Simulation summary

first transition state in the aqueous cleavage of the Ge-O bond of Ge(OH)3-OSiH3 (a cluster model of SiGe's oxide) by two HF, 3 further explicit waters, etchant at 1 mol/L, its parts already together, associative path; at this point: Ge-F forms and H transfer by ωB97M-V/SMD//B3LYP-D4 => Ge-O Wiberg bond order (bond to the leaving group) 0.68, net atomic charge of the germanium centre from intrinsic atomic orbitals 1.76 e, leaving-oxygen IAO charge -0.97 e, Wiberg index of the developing Ge···F bond 0.15